According to optB88-vdW, CaPdAgSn₂ (C2, No. 5) (remark: doubtful: it includes the strain energy of another functional's geometry) has an energy relative to the I-4m2 order of -32.03 meV/atom.
At the LDA level, MgZn₂S₃ (C222₁, No. 20) (remark: doubtful: it includes the strain energy of another functional's geometry) shows an energy relative to the I-4m2 order of -0.350 meV/atom.
At the HSE06 level, CsLiCdSe2 (Cm) shows an energy relative to the I-4m2 order of 19.42 meV/atom.
At the AM05 level, CrHfCN (P2₁/c, No. 14) (remark: doubtful: it includes the strain energy of another functional's geometry) shows an energy relative to the I-4m2 order of 2.915 meV/atom.
According to optB88-vdW, CsRbAg2Br6 (P4/mmm) (P4/mmm order with 33% unlike pairs) (remark: doubtful: it includes the strain energy of another functional's geometry) has an energy relative to the I-4m2 order of -1.121 meV/atom.
At the HSE06 level, LaRuMnSi₂ (F222, No. 22) (remark: doubtful: it includes the strain energy of another functional's geometry) shows an energy relative to the I-4m2 order of 15.50 meV/atom.
According to r2SCAN, SrCuMnGe2 (F222) (F222 order) (remark: not the ground state; doubtful) has an energy relative to the I-4m2 order of 19.54 meV/atom.
At the vdW-DF2 level, SrCuZnAs2 (C2) (remark: doubtful: it includes the strain energy of another functional's geometry) shows an energy relative to the I-4m2 order of 0.348 meV/atom.
According to r2SCAN, SrTiNiAs₂ (F222, No. 22) has an energy relative to the I-4m2 order of 63.90 meV/atom.
At the HSE06 level, Ag₂InSbSe₄ (Cmme, No. 67) (remark: doubtful: it includes the strain energy of another functional's geometry) shows an energy relative to the I-4m2 order of -4.642 meV/atom.
According to vdW-DF2, CaRuCuSi₂ (F222, No. 22) (ordered variant in F222) (remark: doubtful: it includes the strain energy of another functional's geometry) has an energy relative to the I-4m2 order of -36.05 meV/atom.
According to PBEsol, ordered PbS₀.₂₅Se₀.₅Te₀.₂₅ (Fmmm, No. 69) has an energy relative to the I-4m2 order of -7.042 meV/atom.